1. a-InGaZnO4 obtained at a quenching rate of 270 K ps⁻¹, Zn atom (bonded to 5 O; 3.54 Å from the defect) at an O vacancy (charge 0; the missing O was bonded to 2 In, 1 Ga and 1 Zn; nearest metals Ga at 1.5 Å, Zn at 2.2 Å, In at 2.3 Å, In at 2.8 Å and Ga at 3.3 Å): r²SCAN (remark: such values missed their lab check; a learned potential made the glass; the sign means little, as η is near 1) ⁶⁷Zn quadrupole coupling C_Q (eQV_zz/h) 14.3 MHz, quadrupolar asymmetry parameter ηQ 0.93